{"compound": "α-cristobalite SiO2(101) with 4.9 single silanols per nm²", "system": "band of the antisymmetric Si-O stretch of O bonded to two Si (one mode per cell) at the reacting site after the step O-H* + Si(nPr)(OMe)3 → O-Si(OMe)3* + C3H8, 1.6 nm² cell", "method": "DFT-PBEsol", "remark": "such values missed their lab check in r2SCAN+rVV10; the product may have lower forms", "ω_harm [cm⁻¹]": 1132}
{"compound": "(0001) surface of β-Si3N4 bearing 6.0 NH2 and 6.0 NH per square nanometer", "system": "band of the torsion of NH2 bonded to Hf (2 modes per cell) at the reacting site after the step N-H* + N-Hf(NH2)3* → (N)2Hf(NH2)2* + NH3 (earlier: HfCl4 binds at N-H and loses Cl as HCl, then NH3 replaces the grafted group's Cl with NH2, releasing HCl (three times)), lateral cell size 1.5 nm²", "method": "DFT-PBEsol", "remark": "such values missed their lab check in r2SCAN+rVV10; the product may have lower forms; less sure, as it couples to atoms that were held", "intensity-weighted band centre (harmonic) [cm⁻¹]": 407}
{"compound": "Mo(110), with half a layer of O in threefold hollows (2×1)", "system": "gain peak (mostly the antisymmetric C-H stretch of CH3 bonded to Si) in the infrared difference spectrum (after less before, reacting groups only, field normal to the surface, 20 cm-1 line width) of the step SiMe3(NMe2) → SiMe3* + NMe2*, 1.1 nm² cell", "method": "r²SCAN+rVV10", "remark": "such values missed their lab check in r2SCAN+rVV10; the product may have lower forms", "ω_harm [cm⁻¹]": 3069}
{"compound": "hydroxylated α-Al2O3(0001), with 15.3 bridging OH per nm²", "system": "band of the antisymmetric Si-C stretch of CH3 bonded to Si (mixed with the Al-O stretch of OH bonded to two Al; 2 modes per cell) at the reacting site before the step O-SiMe3* + Al2Me6 → O-Al2Me5* + SiMe4 (earlier: SiMe3(NMe2) binds at O-H and loses NMe2 as HNMe2), 1.4 nm² cell", "method": "DFT-PBEsol", "remark": "such values missed their lab check in r2SCAN+rVV10", "intensity-weighted band centre (harmonic) [cm⁻¹]": 644}